Computed values

Crystal, Symmetry, Theory, Remark, ΔH_mix relative to Ti2RuRhCo2Al2 (P-4m2) and Ta2RuRhCo2Al2 (P-4m2) [meV/atom]
Al4Co4Rh2Ru2Ta3Ti, "Fmm2, orthorhombic", DFT (r2SCAN), doubtful: it includes the strain energy of another functional's geometry, 0.351